Simulation summary

| formula | space group | method | atomic volume [A^3/atom] |
|---|---|---|---|
| Be$_{2}$CsH$_{5}$ | P4$_{1}$32, #213 | r²SCAN | 13 |